Simulation summary

## orthorhombic O3Sr2Zn (space group Immm), neutral Zn-site vacancy (V_Zn), calculated in a cell of 30 atoms
r²SCAN results
total spin moment ms of the cell: 2 μ_B
maximum local spin moment: 0.198 μ_B